First-principles data

TlLa$_{2}$CuO$_{6}$ (P2$_{1}$/c, No. 14) by r2SCAN → density 7.91 g/cm³, cohesive energy 5.27 eV/atom
Co$_{5}$O$_{8}$ (C2/m, No. 12) by r²SCAN+U → energy of formation -1.04 eV/atom